Calculated properties

* thermal atomic layer deposition of W on W(110) from WCl₅ and CH₃CH(CH₃)OH, with WCl₅ dosed first, doses: 10 Pa for 2 s then 100 Pa for 10 s, with 5 s purges: a mean-field microkinetic model on RPBE//rev-vdW-DF2 (worse than guessing on published processes) (remark: this model missed its lab check; no growth of W; that may be false, as this functional puts deposition too far uphill) net growth per cycle of tungsten at a deposition temperature of 100 °C 0.00 atoms/nm², net growth per cycle of tungsten at a deposition temperature of 200 °C 0.00 atoms/nm², net growth per cycle of tungsten at a deposition temperature of 300 °C 0.00 atoms/nm²